Simulation summary

bixbyite diindium trioxide, interstitial nitrogen (N$_{i}$), ground-state configuration in each charge state by DD-r2SCAN (remark: not checked against measurements) => charge-state +2 relaxation volume, Fermi level pinned to the valence band edge 11.8 Å^3, relaxation volume for q = +2, E$_{F}$ at the CBM 23.2 Å^3
interstitial N$_{2}$ in amorphous InGaZnO_x (In:Ga:Zn = 4:1:1), charge 0, as an N2 molecule, with N bonded to In at 2.43 Å, and N bonded to no metal by r²SCAN (remark: a learned potential made the glass) => internuclear separation of the bonded N–N pair 1.094 Å, highest harmonic frequency from a partial Hessian of the defect atoms only 2369 cm⁻¹, average Bader charge of those N atoms -0.06 e
surface reaction BHCl_ads → BH_ads + Cl_ads on single-crystal Ir(111) by optB88-vdW//rev-vdW-DF2 (remark: the same calculation in rev-vdW-DF2 missed its lab check) => activation barrier relative to the adsorbed reactant 0.08 eV
elementary step CH$_{2}$NC(CH$_{3}$)NC* + O* → CHNC(CH$_{3}$)NC* + OH* on Ru(0001) by RPBE//rev-vdW-DF2 => energy barrier measured from the isolated adsorbed reactants 1.30 eV
OH-terminated amorphous Ta$_{2}$O$_{5}$ (4.7 OH nm⁻²), reaction O-H* + Mo(C6H6)2 → O-Mo(C6H6)(C6H6·H)*, lateral cell area: 1.27 nm² by optB88-vdW//r2SCAN+rVV10 (remark: not checked against measurements; a structure isn't fully relaxed; one patch of a glass that a learned potential made; the slab has a lower form) => ΔE$_{rxn}$ (separated reactants → adsorbed products) -1.36 eV
a-InGaZnO$_{4}$ (low density, 4.75 g/cc), O atom (bonded to 2 In and 1 Ga; to 2 In, 1 Ga and 1 Zn without the defect; 3.26 Å from the defect) at interstitial H (charge -1; as a hydroxyl; nearest metals Zn at 2.3 Å, Ga at 2.3 Å, In at 2.6 Å, In at 2.8 Å and In at 2.8 Å) by HSE06 on r2SCAN geometries (remark: such values missed their lab check; a learned potential made the glass; it may ionize in a larger cell; metals trap two of the electrons, and in HSE06 such forms are almost never as stable as charge +1; includes a lasting rearrangement of the glass; the sign means little, as η is near 1) => C_Q (e²qQ/h) of ¹⁷O -4.75 MHz
reaction PH(SiH$_{3}$)(g) + e⁻ → P(SiH$_{3}$)⁻(g) + H(g) by CCSD(T)//ωB97X-D3(BJ) (remark: not checked against measurements) => reaction threshold energy from thermochemistry at 0 K 1.59 eV
cubic elemental silicon (Si) [Fd-3m, #227], Ge on Si's site at the coherent twin boundary on (111), charge state 0 by r2SCAN (VASP) => Bader charge of Ge at the site nearest the fault plane -0.4 e, minimum Ge–Si separation for the site nearest the fault plane 2.392 Å, distance of the Ge atom from its nominal position when occupying the site nearest the fault plane 0.00 Å, net atomic charge of Ge from Bader analysis, far from the fault -0.4 e, distance from Ge to its nearest Si neighbor in the bulk-like region far from the fault 2.391 Å, off-site shift Δr(Ge) at a site remote from the fault 0.00 Å
nitrided SiO$_{2}$ on the (0001) and (000-1) faces of 4H-SiC, C atom (bonded to 1 O at 1.57 Å and 3 Si at 1.92 to 2.00 Å; 2.0 Å from the defect's centre; 0.8 Å into the 4H-SiC from the interface at the C face (000-1) of 4H-SiC) at interstitial H (charge +1; 0.8 Å into the amorphous SiO2 from the interface at the C face (000-1) of 4H-SiC) in a stack by PBEsol ΔSCF on HSE06 geometries (remark: atoms' shifts narrowly missed their lab check; one small model of the interface; a final state kept from drawing electrons into an empty level) => C 1s binding energy shift with respect to the average in the interior of defect-free 4H-SiC 3.12 eV, ΔE$_{init}$(C 1s) relative to the mean binding energy inside defect-free 4H-SiC 3.05 eV, C 1s binding energy shift due to final-state effects, relative to the average inside the 4H-SiC with the defect absent 0.07 eV
single-layer MoS$_{2}$ nanosheet, one impact of a neutral 15 eV Ar atom, incident along the normal, aimed at a point 0.1 Å from the middle of the widest gap between the top atoms, on a line that passes 1.73 Å from S at the top and 1.87 Å from S at the top, slab at 0 K by r2SCAN molecular dynamics (remark: not checked against measurements; one trajectory, not a mean) => outgoing kinetic energy of the scattered argon projectile 5.66 eV, energy ratio E$_{1}$/E$_{0}$ of the scattered Ar projectile 37.7 %, angle between the outgoing direction of the reflected Ar and the surface normal 0 degrees, scattering angle of reflected Ar relative to the incident direction 180 degrees
gas-phase dissociation SnCl2(NEt2)⁻ → SnCl(NEt2) + Cl⁻ by ωB97M-V//ωB97X-D3(BJ) (remark: not checked against measurements) => energy change on dissociation at 0 K 1.75 eV
cubic copper (Cu) [Fm-3m, #225], dissolved Ru by RPBE on r2SCAN geometries (remark: the same calculation in r2SCAN missed its lab check on differences between solutes) => equilibrium activation enthalpy of vacancy-assisted diffusion, with its most stable site as the zero of energy 2.12 eV